Calculated properties

r²SCAN+SOC gives Sc_Hf in HfRhPtAl in I-4m2, No. 119 (substitution level 1/8) a DOS near E_F (about ±0.4 eV) of 0.290 states/eV per atom.
SCAN predicts that neutral V_As (site 1 of 4) in InGa6As4Sb3 in P1, No. 1 (28-atom host supercell, chemical potentials taken from the elemental phases) (remark: doubtful: it includes the strain energy of another functional's geometry) has an energy of formation of 3.1 eV.